Simulation summary

The reaction Si-H* + BuSH → Si-SBu* + H2 (BuSH = butanethiol) on (101) surface of α-cristobalite SiO₂ with 4.9 Si–H bonds per nm² (1.63 nm² cell, gas at 10 Pa) was studied in transition-state theory on rev-vdW-DF2//r2SCAN+rVV10 (remark: not checked against measurements), where its log10 of the rate constant of desorption of the gaseous product in s⁻¹ (250 °C) equals 11.2.